Crystal  Symmetry  Theory  Wavelength (dip in reflectance) [nm]  Reflectance (dip in reflectance) [%]
SrPd2P2  I4/mmm  r²SCAN  690  39
YMg5Sn6  C2/m  r²SCAN  610  65
Ba2Ag4GeBi3  P-4m2  r2SCAN+rVV10  670  37
Ti6GeSi2  P-62m  r²SCAN  510  41
Y5AuTe4  I4/m  r2SCAN+rVV10  470  25
Sr2Rh3ZnSb4  P-4m2  r²SCAN  440  26
Pd2NbGa  P4/mmm  r²SCAN  460  43
IrGaAl4  I4_1/amd  r²SCAN  580  38
Ba2AgTl3  Cm  r²SCAN  570  54
Sr2PtSn  P2_1/m  r²SCAN  480  32
ZrTi2AgN  P4/mmm  r²SCAN  550  49
LaYZn2Ga2  P-3m1  r²SCAN  440  41
Ta4InAlC2  P-6m2  r²SCAN  550  41
Ba4AgAuI2  P2/m  r2SCAN+rVV10  480  13
Cu5Au2Al2  C2/m  r²SCAN  400  40
BaPtSb  P6_3/mmc  r2SCAN+rVV10  410  17
Mg4Pd2Ag3  P-3m1  r²SCAN  450  43
BaRhZn  P-6m2  r²SCAN  460  48
Hf3CN2  P-3m1  r²SCAN  430  14
NiZnGe  I4/mmm  r²SCAN  720  57
Zr2CrIr2CuAl2  P-4m2  r²SCAN  460  45
TaAu5  P4/mmm  r²SCAN  480  46
YbPd2Sn  Fm-3m  r²SCAN  440  32
La4IrPtAu2  P2/m  r²SCAN  480  25